[r2SCAN with HSE06 band edges] ordered Sc0.125Al0.875N (Cm), rhenium atom occupying an aluminum lattice site (ReAl), atomically ordered alloy, substitution at the 2a Wyckoff site, 4 neighbouring N atoms, average site–N distance 1.91 Å (remark: such peaks were too low in GaN): vertical emission energy for radiative electron capture by the +2 state = 2.32 eV
[r2SCAN with HSE06 band edges] ordered Ga0.75Al0.25P (P-43m), interstitial ruthenium atom (Ru_{i}), ordered alloy (remark: a lower state may be missing; such peaks were too low in GaN): vertical emission energy for radiative electron capture by the +1 state = 1.06 eV
[r2SCAN with HSE06 band edges] alpha-AlF3 (R-3c), interstitial manganese atom (Mn_{i}) (remark: a lower state may be missing; an unsure finite-size correction; such peaks were too low in GaN): emission peak energy for radiative hole capture in charge state +1 = 6.15 eV
[r2SCAN+rVV10 with HSE06 band edges] hexagonal MoTe2, sodium atom occupying a molybdenum lattice site (NaMo) (remark: such peaks were too low in GaN): emission peak energy for radiative hole capture in charge state -2 = 0.66 eV